Simulation summary

- RhCoAl2 (space group C2/m): GGA-PBEsol (remark: not the ground state) lowest Γ-point phonon frequency excluding acoustic modes (imaginary reported as negative) 149.4 cm^-1
- La5ScO9 (space group R3, no. 146): LAK (remark: doubtful: it includes the strain energy of another functional's geometry) ΔE_f -3.8 eV atom⁻¹
- KLi2AuO2 (space group Imm2): GGA-PBE lattice parameter a 3.930 Å, unit-cell parameter b 4.201 Å, unit-cell edge length c 11.65 Å, mass per unit volume 4.869 g/cc, average nearest-neighbor distance ⟨d_NN⟩ 2.078 Å
- ordered Mg0.4Zn0.6O (space group R3m, no. 160): SevenNet-0 (machine-learned potential) cell volume per atom 12 A^3/atom
- Fe2CoNi (space group Pmma), +2% biaxial strain in the (010) plane: GGA-PBEsol longest center-to-vertex distance in the Fe coordination polyhedron 2.541 Å, (010) out-of-plane strain -2.729 %
- FeGeSi (space group Fmmm), +3% biaxial strain in the (001) plane: MACE-MPA-0 (machine-learned potential) cell volume per atom 14 A^3/atom
- hcp silver (space group P63/mmc, no. 194), +1.5% (0001) biaxial strain: r²SCAN (remark: without LO-TO splitting) highest phonon wavenumber at q = 0 (without LO–TO splitting) 165 cm^-1
- InGa2PBi2 (space group I-4m2), +2% uniaxial strain along [100]: LDA computed band gap E_g 0.0 eV
- lithium manganese(III) oxide (LiMnO2) (space group P2/c, no. 13), strained +4.5% in shear between [001] and [010]: GGA-PBE average nearest-neighbor distance ⟨d_NN⟩ 1.949 Å, shortest center-to-vertex distance in the Mn coordination polyhedron 1.902 Å, longest center-to-vertex distance in the Mn coordination polyhedron 1.946 Å
- In2O3 (space group Pnma): SevenNet-l3i5 (machine-learned potential) ΔE_f -1.4 eV atom⁻¹; vs lab value: In2O3 (Ia-3): formation enthalpy -927.4 kJ/mol (298 K)
- Mn6IrNiN2 (space group P4/mmm), at 5 GPa: LDA cell volume per atom 10 A^3/atom
- Au4NiAgSn6 (space group P3m1, no. 156): PET-OMat-S (machine-learned potential) (remark: without LO-TO splitting) highest phonon wavenumber at q = 0 (without LO–TO splitting) 226 cm^-1
- CuGaBr4 (space group P2/m, no. 10): r2SCAN+D3(BJ) (remark: doubtful: it includes the strain energy of another functional's geometry) ΔE_f -0.8 eV atom⁻¹
- ordered Ge0.5Si0.5O2 (space group I-4, no. 82): GGA-PBEsol (remark: doubtful) direction-averaged hole mass m_h (harmonic mean) 5.455 m_0
- W3Ru3P2 (space group Pm, no. 6): GGA-PBEsol ΔE_f -0.1 eV atom⁻¹
- MoRu (space group P-6m2, no. 187), -0.8% (0001) biaxial strain: GGA-PBEsol (0001) out-of-plane strain 0.468 %